Relaxed structures from a DFT study of Cu substituting for Co at the coincidence interface of B20 CoSi(001) with O-terminated α-quartz SiO2(0001)

They can include metastable forms and reference structures, such as a clean host or a free molecule. Learned potentials proposed many of the starting structures, and made any amorphous part.

A periodic cell (Co80CuO84Si116, net moment 21.1 μB), relaxed in r2SCAN with the first 53 atoms held:
281
Lattice="8.7644 0 0 -4.3822 17.5288 0 0.4487 0.4788 22.386" pbc="T T T"
Si 4.961 2.106 0.055
Si 5.24 7.024 0.192
Co 1.742 8.999 0.379
Si 0.798 11.449 0.407
Si 0.875 2.585 0.453
Si -3.545 15.672 0.505
Si 0.904 15.664 0.513
Co 1.72 0.313 0.612
Co 6.08 4.742 0.554
Co 1.71 4.808 0.555
Si 0.775 6.864 0.585
Co 6.117 9.206 0.722
Co 1.696 13.531 0.729
Co 6.09 0.322 0.773
Co -2.66 13.545 0.801
Si -0.496 4.602 1.247
Si 8.269 0.207 1.279
Si -0.508 8.976 1.32
Si 3.877 13.313 1.329
Si 3.868 0.141 1.441
Co 3.057 2.437 1.383
Si 3.843 4.599 1.356
Co -1.408 6.84 1.446
Co 3.075 6.915 1.446
Si 3.875 9.056 1.356
Co -1.292 11.284 1.366
Si -0.504 13.457 1.439
Co 7.423 2.461 1.516
Co 2.893 11.208 1.535
Co -1.381 15.606 1.588
Co 3.031 15.618 1.562
Si 5.923 9.866 20.24
Si 1.779 1.91 20.289
Si 1.935 6.838 20.293
Si 1.665 12.05 20.29
Si -2.712 14.77 20.303
Si 1.408 17.558 20.334
Si 5.902 5.007 20.362
O 5.599 11.293 20.96
O 2.257 5.487 21.055
O 2.32 0.68 21.152
O 5.605 1.396 21.216
O 0.958 2.953 21.24
O -2.026 13.551 21.185
O 5.63 6.295 21.336
O 5.339 15.816 21.296
O 1.158 16.252 21.252
O 1.503 8 21.426
O 6.083 8.739 21.401
O 1.635 10.843 21.438
O 1.351 13.187 21.415
O 6.093 3.86 21.544
Si -2.283 12.115 22.076
Co 0.812 1.561 2.701
Si 1.701 3.8 2.694
Si 6.032 3.771 2.683
Co 0.806 5.926 2.729
Co 5.17 5.914 2.717
Si 6.026 8.148 2.746
Si 1.686 8.171 2.707
Co 0.77 10.275 2.669
Co 5.181 1.572 2.756
Co 5.174 10.331 2.793
Si -2.741 12.51 2.774
Si 1.656 12.557 2.795
Co 5.147 14.705 2.796
Si -2.722 16.946 2.78
Si 1.684 16.931 2.805
Co 0.789 14.71 2.851
Si -1.339 5.959 3.535
Si -1.368 10.345 3.537
Si 3.038 1.593 3.562
Si 7.434 1.59 3.571
Co -0.423 3.711 3.642
Co 3.931 3.713 3.622
Si 3.041 5.969 3.553
Co -0.438 8.107 3.634
Co 3.926 8.101 3.647
Si 3.031 10.341 3.585
Si -1.361 14.729 3.641
Si 3.035 14.729 3.624
Co -0.447 12.465 3.674
Co 3.899 12.476 3.708
Co -0.434 16.878 3.711
Co 3.934 16.882 3.701
Co 1.725 0.286 4.929
Co 6.131 0.283 4.939
Co 1.737 4.635 4.888
Co 6.125 4.625 4.857
Si 0.856 6.769 4.949
Si 5.234 6.763 4.948
Co 1.717 9.046 4.893
Co 6.086 9.015 4.904
Co -2.666 13.406 4.936
Si 0.873 2.407 4.973
Si 5.229 2.409 4.963
Si 0.832 11.156 4.988
Si 5.239 11.167 4.991
Co 1.73 13.408 4.966
Si -3.534 15.554 5.007
Si 0.844 15.56 5.056
Si 8.249 0.214 5.843
Co 7.358 2.467 5.81
Si -0.51 4.608 5.756
Si 3.866 4.581 5.764
Co -1.388 6.822 5.787
Co 2.987 6.825 5.813
Si -0.547 8.981 5.764
Si 3.85 8.958 5.786
Co -1.392 11.209 5.844
Si -0.512 13.355 5.811
Si 3.862 13.361 5.828
Co -1.399 15.637 5.849
Si 3.84 0.212 5.85
Co 3.011 2.428 5.851
Co 2.934 11.24 5.876
Co 2.963 15.638 5.872
Co 0.776 1.538 7.114
Co 5.203 1.495 7.085
Si 1.687 3.744 7.143
Co 0.822 5.903 7.097
Co 5.181 5.892 7.08
Si 6.043 8.135 7.121
Co 0.813 10.232 7.091
Co 5.131 10.286 7.107
Co 5.146 14.704 7.13
Si 6.082 3.732 7.217
Si 1.686 8.12 7.169
Si -2.735 12.53 7.193
Co 0.828 14.683 7.189
Si -2.733 16.924 7.242
Si 1.668 16.936 7.354
Si 1.647 12.473 7.451
Si -1.4 14.632 7.814
Si 7.45 5.994 7.947
Si 7.39 1.54 7.964
Co 3.933 3.722 7.972
Co -0.428 3.783 7.96
Si 3.03 5.947 7.953
Co -0.46 8.101 7.958
Si 2.993 10.291 7.968
Si -1.26 10.403 8.033
Co 3.921 12.468 8.009
Co -0.562 12.566 8.015
Si 2.997 14.692 7.956
Si 3.152 1.591 8.06
Co 3.889 8.07 8.065
Co 3.899 16.913 8.136
Co -0.504 16.796 8.247
Co 6.124 9.062 9.184
Co 1.713 0.429 9.274
Co 1.701 4.634 9.296
Co 6.159 4.727 9.25
Si 5.301 6.823 9.351
Co 1.731 8.946 9.382
Co -2.753 13.415 9.368
Si 0.689 2.426 9.533
Si 0.812 6.815 9.462
Si 5.228 11.121 9.461
Co 0.667 11.164 9.519
Co 1.754 15.998 9.487
Co 5.491 0.821 9.648
Co 2.028 13.418 9.618
Si -2.474 15.753 9.636
Co 7.165 2.672 9.845
Co -0.255 14.508 9.765
Si 4.03 4.732 9.939
Cu 4.116 15.101 9.916
Si -0.52 9.109 10.033
Co 2.959 11.087 10.021
Co -1.334 6.989 10.145
Si 7.702 0.266 10.203
Co 3.026 2.509 10.225
Si -0.508 4.73 10.201
Co 2.962 6.699 10.24
Si 4.004 9.046 10.166
Si -1.073 12.363 10.398
Si -0.82 17.664 10.535
Si 4.086 12.884 10.641
Si 1.637 14.766 11.348
Si 5.724 2.162 11.419
Si 1.888 5.128 11.443
Si 1.648 10.052 11.471
O 4.024 8.059 11.582
O 3.848 17.702 11.783
O 0.2 4.955 11.916
O 4.282 2.829 11.986
O 7.105 6.796 12.02
O -1.329 12.078 12.01
O 0.152 14.868 12.092
O -1.12 17.099 12.075
O 0.179 9.983 12.261
O 4.378 12.894 12.261
O 2.589 14.791 12.676
O 6.502 1.864 12.841
O 2.527 4.549 12.825
O 2.511 9.699 12.836
Si -0.696 5.99 12.96
Si 7.868 1.007 13.131
Si 3.634 8.578 13.099
Si -0.572 11.153 13.103
Si -0.475 16.006 13.088
Si 3.648 3.508 13.344
Si 3.659 13.803 13.38
O 0.337 1.952 13.61
O 0.467 6.847 13.685
O 4.898 9.241 13.812
O 0.48 12.073 13.908
O 7.357 5.007 14.025
O 3.031 7.382 14.002
O 0.624 16.783 13.962
O 4.786 4.292 14.134
O -1.535 10.387 14.117
O 4.746 14.733 14.083
O -1.481 15.237 14.072
O 2.914 2.359 14.191
O 3.137 17.53 14.344
O 2.955 12.837 14.454
Si 1.443 2.025 14.801
Si 1.637 7.052 14.775
Si 6.044 9.618 14.87
Si 6.14 4.556 14.98
Si -2.685 14.646 14.964
Si 1.591 12.253 15.069
Si 1.767 17.072 15.065
O 1.513 0.578 15.494
O -2.422 13.124 15.466
O 1.833 5.706 15.626
O 6.57 8.257 15.567
O 6.543 3.192 15.729
O 1.231 8.277 15.742
O 1.937 10.83 15.731
O 1.096 3.176 15.879
O 2.096 15.706 15.851
O 5.826 5.738 16.031
O 5.495 10.641 15.996
O 5.633 0.715 16.058
O 1.033 13.294 16.179
O -2.926 15.552 16.265
Si 1.477 9.588 16.643
Si 5.862 12.088 16.625
Si 1.426 4.545 16.674
Si 6.1 7.184 16.688
Si -3.003 17.088 16.737
Si 5.994 2.11 16.805
Si 1.471 14.671 16.92
O 4.715 7.694 17.341
O 4.508 12.608 17.332
O 0.096 9.986 17.377
O 4.68 2.708 17.515
O 0.082 4.951 17.473
O 4.347 17.276 17.496
O 0.158 15.344 17.558
O 2.683 4.401 17.672
O 2.635 9.304 17.723
O -1.695 11.927 17.701
O -1.711 17.311 17.673
O 7.264 7.052 17.8
O 7.171 1.87 17.877
O 2.607 14.344 18.025
Si 3.814 8.47 18.428
Si -0.633 10.953 18.439
Si 3.778 3.584 18.533
Si -0.676 16.379 18.488
Si 8.159 0.805 18.59
Si -0.534 5.987 18.553
Si 3.778 13.364 18.555
O 0.693 1.558 19.138
O 0.346 17.446 19.133
O 4.736 9.532 19.226
O 0.466 11.85 19.225
O 4.751 4.635 19.318
O 0.666 6.773 19.269
O 4.907 14.187 19.339
O 3.201 7.414 19.463
O -1.426 10.005 19.483
O 3.059 12.265 19.521
O -1.505 15.445 19.501
O 3.047 2.635 19.583
O 7.316 5.176 19.618
O 2.914 17.569 19.725

A periodic cell (Co80CuO84Si116, net moment 18.3 μB), relaxed in r2SCAN with the first 53 atoms held:
281
Lattice="8.7644 0 0 -4.3822 17.5288 0 0.4487 0.4788 22.386" pbc="T T T"
Si 4.961 2.106 0.055
Si 5.24 7.024 0.192
Co 1.742 8.999 0.379
Si 0.798 11.449 0.407
Si 0.875 2.585 0.453
Si -3.545 15.672 0.505
Si 0.904 15.664 0.513
Co 1.72 0.313 0.612
Co 6.08 4.742 0.554
Co 1.71 4.808 0.555
Si 0.775 6.864 0.585
Co 6.117 9.206 0.722
Co 1.696 13.531 0.729
Co 6.09 0.322 0.773
Co -2.66 13.545 0.801
Si -0.496 4.602 1.247
Si 8.269 0.207 1.279
Si -0.508 8.976 1.32
Si 3.877 13.313 1.329
Si 3.868 0.141 1.441
Co 3.057 2.437 1.383
Si 3.843 4.599 1.356
Co -1.408 6.84 1.446
Co 3.075 6.915 1.446
Si 3.875 9.056 1.356
Co -1.292 11.284 1.366
Si -0.504 13.457 1.439
Co 7.423 2.461 1.516
Co 2.893 11.208 1.535
Co -1.381 15.606 1.588
Co 3.031 15.618 1.562
Si 5.923 9.866 20.24
Si 1.779 1.91 20.289
Si 1.935 6.838 20.293
Si 1.665 12.05 20.29
Si -2.712 14.77 20.303
Si 1.408 17.558 20.334
Si 5.902 5.007 20.362
O 5.599 11.293 20.96
O 2.257 5.487 21.055
O 2.32 0.68 21.152
O 5.605 1.396 21.216
O 0.958 2.953 21.24
O -2.026 13.551 21.185
O 5.63 6.295 21.336
O 5.339 15.816 21.296
O 1.158 16.252 21.252
O 1.503 8 21.426
O 6.083 8.739 21.401
O 1.635 10.843 21.438
O 1.351 13.187 21.415
O 6.093 3.86 21.544
Si -2.283 12.115 22.076
Co 0.817 1.564 2.699
Si 1.702 3.798 2.692
Si 6.043 3.774 2.699
Co 0.81 5.931 2.73
Co 5.172 5.914 2.707
Si 6.027 8.146 2.742
Si 1.687 8.171 2.704
Co 0.77 10.275 2.666
Co 5.188 1.579 2.754
Co 5.175 10.331 2.788
Si -2.736 12.513 2.773
Si 1.657 12.562 2.794
Co 5.146 14.699 2.798
Si -2.721 16.949 2.785
Si 1.691 16.938 2.814
Co 0.79 14.715 2.85
Si -1.34 5.946 3.535
Si -1.368 10.348 3.532
Si 3.04 1.593 3.564
Si 7.442 1.592 3.585
Co -0.411 3.719 3.624
Co 3.935 3.708 3.627
Si 3.046 5.967 3.55
Co -0.44 8.105 3.632
Co 3.929 8.101 3.644
Si 3.035 10.343 3.582
Si -1.36 14.735 3.643
Si 3.037 14.742 3.633
Co -0.453 12.468 3.665
Co 3.91 12.482 3.705
Co -0.439 16.883 3.709
Co 3.944 16.89 3.686
Co 1.721 0.289 4.942
Co 6.122 0.282 4.943
Co 1.733 4.638 4.885
Co 6.119 4.629 4.879
Si 0.859 6.771 4.947
Si 5.24 6.761 4.936
Co 1.715 9.049 4.886
Co 6.091 9.016 4.894
Co -2.674 13.417 4.935
Si 0.865 2.408 4.972
Si 5.248 2.407 4.98
Si 0.835 11.164 4.976
Si 5.241 11.169 4.985
Co 1.727 13.399 4.952
Si -3.548 15.565 5.02
Si 0.852 15.571 5.056
Si 3.847 0.218 5.849
Si 8.232 0.214 5.849
Co 3.007 2.439 5.845
Si -0.511 4.596 5.76
Si 3.871 4.589 5.759
Co -1.383 6.826 5.776
Co 2.989 6.832 5.807
Si -0.543 8.989 5.755
Si 3.852 8.962 5.778
Co -1.391 11.217 5.831
Si -0.511 13.362 5.802
Si 3.86 13.376 5.827
Co -1.403 15.636 5.847
Co 7.393 2.465 5.857
Co 2.943 11.238 5.859
Co 2.978 15.625 5.875
Co 5.182 1.503 7.103
Co 0.774 1.552 7.129
Si 1.693 3.755 7.138
Co 0.81 5.899 7.098
Co 5.191 5.911 7.07
Si 6.045 8.144 7.11
Co 0.819 10.244 7.08
Co 5.132 10.286 7.099
Si 6.067 3.732 7.212
Si 1.691 8.128 7.162
Si -2.737 12.526 7.179
Co 0.808 14.677 7.18
Co 5.146 14.709 7.174
Si -2.727 16.928 7.228
Si 1.652 16.933 7.34
Si 1.648 12.484 7.382
Si -1.396 14.636 7.819
Si 3.051 5.961 7.947
Si 7.448 6.027 7.926
Co -0.454 8.12 7.947
Si 2.965 14.67 7.946
Si 7.369 1.511 8.017
Co -0.425 3.72 8.04
Co 3.933 3.759 7.961
Si 2.995 10.301 7.963
Si -1.268 10.403 8.007
Co 3.911 12.463 7.996
Co -0.547 12.557 8.018
Si 3.16 1.606 8.076
Co 3.895 8.079 8.057
Co 3.887 16.918 8.114
Co -0.493 16.797 8.261
Co 6.182 4.787 9.223
Co 6.123 9.067 9.172
Co 1.727 0.381 9.252
Co 1.714 4.683 9.274
Co -2.735 13.375 9.343
Si 0.946 2.465 9.433
Si 5.299 6.834 9.354
Co 1.746 8.953 9.377
Si 0.83 6.864 9.459
Co 0.665 11.145 9.515
Si 5.226 11.121 9.454
Co 1.719 15.931 9.46
Co 5.569 0.844 9.64
Co 1.96 13.363 9.594
Si -2.572 15.707 9.64
Co -0.273 14.485 9.767
Co 4.071 15.05 9.829
Cu 7.158 2.752 9.981
Si 4.063 4.721 9.964
Si -0.521 9.146 10.026
Co 2.965 11.081 10.022
Co -1.327 7.041 10.142
Co 3.116 2.581 10.163
Si -0.495 4.875 10.17
Co 2.977 6.712 10.249
Si 4.014 9.052 10.165
Si 3.22 17.387 10.255
Si -1.07 12.328 10.397
Si -0.796 17.654 10.474
Si 4.078 12.913 10.611
Si 1.635 14.728 11.323
Si 1.912 5.119 11.432
Si 5.596 2.002 11.461
Si 1.647 10.046 11.466
O 4.035 8.06 11.582
O 3.856 17.708 11.752
O 0.192 4.959 11.882
O 7.123 6.831 12.021
O -1.334 12.058 12.01
O -1.094 17.094 12.02
O 4.211 2.669 12.083
O 0.159 14.85 12.089
O 4.365 12.848 12.238
O 0.18 9.964 12.262
O 2.603 14.764 12.642
O 6.539 1.876 12.801
O 2.506 4.502 12.818
O 2.513 9.693 12.831
Si -0.691 5.996 12.949
Si 7.885 0.995 13.114
Si 3.638 8.576 13.097
Si -0.569 11.138 13.102
Si -0.473 16.006 13.055
Si 3.621 3.479 13.383
Si 3.665 13.771 13.355
O 0.35 1.935 13.601
O 0.483 6.828 13.681
O 4.9 9.244 13.809
O 0.485 12.065 13.897
O 0.622 16.797 13.928
O 7.351 5.008 14.004
O 3.04 7.378 14.003
O -1.488 15.256 14.048
O 4.785 4.294 14.105
O -1.523 10.376 14.126
O 4.753 14.707 14.052
O 2.899 2.384 14.303
O 3.13 17.519 14.316
O 2.958 12.823 14.444
Si 1.41 2.023 14.838
Si 1.649 7.037 14.776
Si 6.046 9.615 14.87
Si -2.682 14.639 14.94
Si 6.134 4.557 14.96
Si 1.757 17.067 15.043
Si 1.594 12.24 15.06
O 1.466 0.573 15.516
O -2.41 13.121 15.451
O 1.842 5.682 15.617
O 6.566 8.251 15.566
O 6.531 3.189 15.708
O 1.933 10.814 15.72
O 1.238 8.255 15.751
O 2.079 15.7 15.828
O 1.021 3.172 15.901
O 5.63 0.714 16.034
O 5.826 5.733 16.02
O 5.499 10.642 15.993
O 1.039 13.282 16.171
O -2.933 15.538 16.244
Si 1.477 9.577 16.641
Si 5.871 12.089 16.616
Si 1.414 4.538 16.678
Si 6.092 7.179 16.684
Si -3.01 17.064 16.745
Si 5.999 2.104 16.79
Si 1.473 14.662 16.908
O 4.704 7.686 17.332
O 4.52 12.61 17.328
O 0.096 9.977 17.376
O 4.696 2.699 17.523
O 0.082 4.972 17.478
O 4.353 17.235 17.528
O 0.164 15.329 17.559
O 2.681 4.373 17.66
O 2.636 9.306 17.723
O -1.685 11.927 17.69
O -1.702 17.291 17.658
O 7.19 1.85 17.843
O 7.248 7.053 17.807
O 2.619 14.346 18.005
Si 3.813 8.468 18.426
Si -0.63 10.95 18.435
Si 3.783 3.575 18.532
Si 3.783 13.365 18.548
Si -0.67 16.368 18.485
Si 8.165 0.796 18.59
Si -0.539 5.998 18.56
O 0.697 1.558 19.132
O 0.351 17.439 19.127
O 4.74 9.526 19.223
O 0.469 11.846 19.222
O 4.752 4.633 19.314
O 0.661 6.785 19.274
O 4.908 14.188 19.337
O 3.2 7.411 19.46
O -1.427 10.007 19.48
O 3.057 12.27 19.515
O -1.503 15.443 19.501
O 3.052 2.631 19.584
O 7.317 5.176 19.622
O 2.915 17.578 19.731

A periodic cell (Co80CuO84Si116, net moment 20.4 μB), relaxed in r2SCAN with the first 53 atoms held:
281
Lattice="8.7644 0 0 -4.3822 17.5288 0 0.4487 0.4788 22.386" pbc="T T T"
Si 4.961 2.106 0.055
Si 5.24 7.024 0.192
Co 1.742 8.999 0.379
Si 0.798 11.449 0.407
Si 0.875 2.585 0.453
Si -3.545 15.672 0.505
Si 0.904 15.664 0.513
Co 1.72 0.313 0.612
Co 6.08 4.742 0.554
Co 1.71 4.808 0.555
Si 0.775 6.864 0.585
Co 6.117 9.206 0.722
Co 1.696 13.531 0.729
Co 6.09 0.322 0.773
Co -2.66 13.545 0.801
Si -0.496 4.602 1.247
Si 8.269 0.207 1.279
Si -0.508 8.976 1.32
Si 3.877 13.313 1.329
Si 3.868 0.141 1.441
Co 3.057 2.437 1.383
Si 3.843 4.599 1.356
Co -1.408 6.84 1.446
Co 3.075 6.915 1.446
Si 3.875 9.056 1.356
Co -1.292 11.284 1.366
Si -0.504 13.457 1.439
Co 7.423 2.461 1.516
Co 2.893 11.208 1.535
Co -1.381 15.606 1.588
Co 3.031 15.618 1.562
Si 5.923 9.866 20.24
Si 1.779 1.91 20.289
Si 1.935 6.838 20.293
Si 1.665 12.05 20.29
Si -2.712 14.77 20.303
Si 1.408 17.558 20.334
Si 5.902 5.007 20.362
O 5.599 11.293 20.96
O 2.257 5.487 21.055
O 2.32 0.68 21.152
O 5.605 1.396 21.216
O 0.958 2.953 21.24
O -2.026 13.551 21.185
O 5.63 6.295 21.336
O 5.339 15.816 21.296
O 1.158 16.252 21.252
O 1.503 8 21.426
O 6.083 8.739 21.401
O 1.635 10.843 21.438
O 1.351 13.187 21.415
O 6.093 3.86 21.544
Si -2.283 12.115 22.076
Co 0.815 1.567 2.696
Co 5.181 1.575 2.746
Si 1.7 3.799 2.692
Si 6.032 3.771 2.682
Co 0.804 5.927 2.73
Co 5.168 5.915 2.716
Si 6.023 8.148 2.747
Si 1.685 8.172 2.706
Co 0.767 10.276 2.67
Co 5.173 10.331 2.795
Si -2.738 12.51 2.777
Si 1.654 12.558 2.798
Co 5.146 14.695 2.801
Si -2.723 16.946 2.778
Si 1.689 16.934 2.811
Co 0.789 14.712 2.853
Si -1.341 5.959 3.534
Si -1.372 10.346 3.537
Si 3.039 1.592 3.557
Si 7.433 1.58 3.569
Co -0.426 3.711 3.64
Co 3.93 3.714 3.62
Si 3.039 5.971 3.552
Co -0.44 8.108 3.634
Co 3.923 8.102 3.649
Si 3.031 10.342 3.586
Si -1.362 14.729 3.645
Si 3.034 14.736 3.633
Co -0.458 12.465 3.674
Co 3.907 12.478 3.713
Co -0.433 16.875 3.712
Co 3.944 16.886 3.681
Co 1.728 0.283 4.925
Co 6.115 0.288 4.947
Co 1.736 4.637 4.883
Co 6.123 4.625 4.853
Si 0.854 6.77 4.95
Si 5.231 6.764 4.947
Co 6.086 9.017 4.906
Co 1.713 9.05 4.894
Co -2.672 13.41 4.947
Si 0.873 2.405 4.965
Si 5.229 2.405 4.955
Si 0.827 11.161 4.984
Si 5.237 11.165 4.997
Co 1.72 13.393 4.959
Si -3.549 15.557 5.017
Si 0.847 15.559 5.066
Si 3.843 0.211 5.85
Si 8.24 0.206 5.833
Co 3.012 2.43 5.841
Co 7.356 2.466 5.803
Si -0.51 4.607 5.751
Si 3.863 4.581 5.76
Co -1.393 6.82 5.785
Co 2.983 6.83 5.815
Si -0.551 8.979 5.761
Si 3.847 8.958 5.79
Si -0.512 13.357 5.821
Si 3.851 13.372 5.835
Co -1.397 11.218 5.858
Co 2.933 11.231 5.873
Co -1.403 15.631 5.851
Co 2.973 15.62 5.874
Co 0.771 1.543 7.095
Co 5.207 1.504 7.084
Si 1.685 3.739 7.137
Co 0.823 5.9 7.094
Co 5.179 5.889 7.074
Si 6.039 8.132 7.129
Co 0.804 10.236 7.081
Co 5.125 10.28 7.116
Si 6.078 3.729 7.202
Si 1.686 8.126 7.178
Si -2.749 12.525 7.197
Co 0.797 14.683 7.208
Co 5.142 14.711 7.164
Si -2.726 16.941 7.229
Si 1.663 16.938 7.332
Si 1.636 12.503 7.373
Si -1.404 14.65 7.833
Co -0.432 3.776 7.949
Si 3.031 5.945 7.949
Si 7.442 5.971 7.936
Co -0.466 8.083 7.95
Si 7.396 1.532 7.97
Si 3.149 1.591 8.049
Co 3.93 3.718 7.965
Si 2.983 10.293 7.986
Si -1.279 10.383 8.029
Co 3.893 12.463 8.006
Si 2.973 14.7 7.958
Co 3.89 8.075 8.078
Co -0.564 12.55 8.082
Co 3.897 16.928 8.105
Co -0.507 16.829 8.231
Co 6.149 4.701 9.244
Co 6.137 9.062 9.204
Co 1.703 0.447 9.26
Co 1.701 4.627 9.289
Si 5.288 6.804 9.349
Co -2.779 13.432 9.339
Co 1.718 8.933 9.409
Si 0.689 2.434 9.526
Si 0.809 6.792 9.455
Cu 0.657 11.144 9.53
Si 5.22 11.133 9.466
Co 1.754 16.021 9.47
Co 5.456 0.864 9.637
Co 1.938 13.411 9.592
Si -2.601 15.768 9.622
Co 7.158 2.669 9.846
Co -0.288 14.626 9.793
Si 4.024 4.72 9.936
Co 4.052 15.091 9.858
Co 2.99 11.08 10.05
Co -1.355 6.922 10.137
Si -0.508 8.961 10.054
Co 3.031 2.508 10.219
Si -0.507 4.705 10.2
Co 2.96 6.691 10.236
Si 4.01 9.041 10.179
Si 3.252 17.69 10.203
Si -1.105 12.556 10.408
Si -0.84 17.649 10.517
Si 4.058 12.944 10.626
Si 1.656 14.8 11.328
Si 5.714 2.165 11.424
Si 1.892 5.115 11.439
Si 1.724 10.042 11.494
O 4.029 8.037 11.588
O 3.823 17.703 11.77
O 0.208 4.935 11.916
O 4.276 2.826 11.994
O 7.086 6.742 12.019
O -1.291 12.129 11.982
O 0.172 14.91 12.085
O -1.141 17.108 12.067
O 0.219 10.072 12.202
O 4.365 12.875 12.251
O 2.613 14.804 12.654
O 6.504 1.876 12.841
O 2.534 4.555 12.828
O 2.503 9.634 12.887
Si -0.687 5.968 12.958
Si 7.867 1.011 13.121
Si 3.652 8.531 13.114
Si -0.553 11.191 13.081
Si -0.474 16.034 13.084
Si 3.653 3.514 13.351
Si 3.668 13.804 13.367
O 0.346 1.945 13.595
O 0.475 6.847 13.664
O 4.918 9.205 13.81
O 0.474 12.103 13.92
O 7.383 4.993 14.041
O 3.054 7.333 14.015
O 0.621 16.821 13.954
O 4.799 4.295 14.133
O -1.53 10.387 14.053
O 4.766 14.729 14.061
O -1.465 15.248 14.072
O 2.917 2.37 14.203
O 3.138 17.54 14.34
O 2.952 12.86 14.454
Si 1.442 2.024 14.797
Si 1.638 7.043 14.768
Si 6.07 9.621 14.848
Si 6.149 4.561 14.983
Si -2.674 14.653 14.956
Si 1.593 12.27 15.076
Si 1.766 17.086 15.061
O 1.515 0.578 15.489
O -2.406 13.135 15.463
O 1.804 5.704 15.634
O 6.604 8.276 15.571
O 6.544 3.2 15.743
O 1.241 8.288 15.714
O 1.939 10.843 15.729
O 2.086 15.711 15.837
O 1.083 3.17 15.878
O 5.835 5.757 16.017
O 5.518 10.656 15.961
O 5.639 0.721 16.064
O 1.035 13.301 16.191
O -2.932 15.556 16.256
Si 1.484 9.59 16.63
Si 5.873 12.094 16.615
Si 1.415 4.536 16.678
Si 6.117 7.198 16.682
Si -3.005 17.09 16.733
Si 5.995 2.115 16.813
Si 1.476 14.682 16.92
O 4.732 7.706 17.337
O 4.517 12.602 17.328
O 0.103 9.98 17.373
O 4.677 2.708 17.519
O 0.075 4.933 17.487
O 4.344 17.282 17.491
O 0.166 15.353 17.566
O 2.68 4.397 17.667
O 2.642 9.299 17.707
O -1.687 11.922 17.692
O -1.713 17.309 17.671
O 7.275 7.052 17.797
O 7.17 1.876 17.888
O 2.624 14.356 18.012
Si 3.818 8.47 18.424
Si -0.629 10.947 18.434
Si 3.775 3.586 18.534
Si 3.783 13.364 18.548
Si -0.677 16.383 18.491
Si 8.158 0.806 18.591
Si -0.532 5.983 18.556
O 0.695 1.554 19.139
O 0.341 17.453 19.136
O 4.731 9.534 19.23
O 0.466 11.844 19.227
O 4.751 4.637 19.316
O 0.668 6.772 19.268
O 4.912 14.183 19.336
O 3.2 7.413 19.456
O -1.429 10.002 19.476
O 3.055 12.27 19.512
O -1.505 15.447 19.501
O 3.046 2.639 19.585
O 7.316 5.178 19.622
O 2.913 17.564 19.723
